The band of the bend of CH bonded to two C and Hf (mixed with the C-C stretch of CH bonded to two C and Hf; the 3rd highest in wavenumber of 6 such; 2 modes per cell) at the reacting site after the step O-Hf(C5H5)(NMe2)2* → O-HfH(C5H5)(NMe2)* + MeN=CH2 (earlier: HfCp(NMe2)3 binds at O-H and loses NMe2 as HNMe2) on SiO2(101) (α-cristobalite, 4.9 single silanols/nm²) (1.6 nm² cell) was studied in r²SCAN+rVV10 (remark: such values missed their lab check in r2SCAN+rVV10; the product may have lower forms), where its harmonic wavenumber (intensity-weighted mean) equals 1076 cm-1.

A substitutional carbon impurity at the oxygen site neighboring hydrogen in an interstitial position (C_O–H_i) in monoclinic hafnium oxide (charge -1, at a 4-fold site of O, C1 symmetry, local vibrational mode: the highest of 2, mainly a stretch of C-H) was studied in PBEsol at r²SCAN's lattice, where its harmonic wavenumber equals 2795 cm-1.

Within rev-vdW-DF2, the band of the antisymmetric C-H stretch of CH2 bonded to C and N (one mode per cell) at the reacting site after the step Si-H* + Hf(NEtMe)4 → Si-Hf(NEtMe)3* + HNEtMe on H-terminated Si(100)-(2×1) (one H per dimer atom) (1.2 nm² cell) (remark: the product may have lower forms) is found to have a harmonic wavenumber of 2862 cm-1.

A substitutional boron impurity at the gallium site neighboring a substitutional magnesium impurity at the gallium site (BGa–MgGa) in GaN (gallium nitride) (charge -1, C1 symmetry, local vibrational mode: the 7th highest of 8, in a phonon gap) was studied in r2SCAN (remark: its lab check passed, but had no case like this), where its harmonic wavenumber equals 461 cm-1 and its harmonic wavenumber (¹⁰B in place of ¹¹B at the defect's B) equals 466 cm-1.

A substitutional lanthanum impurity at the aluminum site neighboring hydrogen in an interstitial position (La_Al–H_i) in α-alumina (charge -1, C1 symmetry, local vibrational mode: the 2nd highest of 3) was studied in PBEsol at r²SCAN's lattice, where its harmonic wavenumber (80-site cell, one k-point) equals 1375 cm-1.

The band of the scissor of NH2 bonded to Si (6 modes per cell) on β-Si3N4(10-10) with NH2 and NH coverages of 4.5 and 4.5 nm⁻² (1.3 nm² cell) was studied in r²SCAN+rVV10 (remark: such values missed their lab check in r2SCAN+rVV10), where its harmonic wavenumber (intensity-weighted mean) equals 1581 cm-1 and its harmonic wavenumber with D in place of H equals 1179 cm-1.

The band of the Si-H stretch of SiH3 bonded to Si (one mode per cell) at the reacting site after the step SiH4(g) → SiH3* + H* (at the two atoms of one dimer (bare Si and bare Si)) on clean Si0.75Ge0.25(001)-2×1 (2.4 nm² cell) was studied in r²SCAN+rVV10 (remark: the product may have lower forms), where its harmonic wavenumber equals 2206 cm-1, its anharmonic wavenumber (Morse estimate) equals 2129 cm-1 and its harmonic wavenumber with D in place of H equals 1592 cm-1.

Within RPBE at r²SCAN's lattice, a substitutional nitrogen impurity at the oxygen site neighboring a missing indium atom (NO–VIn) in cubic indium oxide (charge +2, C1 symmetry, local vibrational mode: the 3rd highest of 3 found about its light atoms) (remark: its lab check passed, but had no case like this; the defect has a further local mode, which wasn't calculated) is found to have a harmonic wavenumber of 791 cm-1.